DFT results

CuAgYSi2 (I-4m2)
functional: HSE06 hybrid DFT
V/N: 17.1 Å³/atom

PtPdAgSi (P4mm)
functional: DFT-LDA
N(E) within ~0.2 eV of EF: 0.282 states/eV per atom
avg. Fermi velocity vF: 7.202 10⁵ m/s

TiZr3P2Se4 (Pm)
functional: optB88-vdW
calculated Eg: 0.00 eV

CSe2 (Pa-3)
functional: rVV10
remark: without LO-TO splitting
top zone-centre optical mode: 1236 cm-1